When NbCrPt14 [P-1] is calculated with r²SCAN, the enthalpy of formation is -0.29 eV atom⁻¹.
When AlCo4Mn2Sn [R-3m] is calculated with r²SCAN, the enthalpy of formation is -0.26 eV atom⁻¹.
When Cu2AlGaO4 [R-3m] is calculated with HSE, the enthalpy of formation is -1.80 eV atom⁻¹.
We ran MACE-MPA-0 (machine-learned potential) on CeSn [I41/amd] and found that its enthalpy of formation is -0.57 eV atom⁻¹.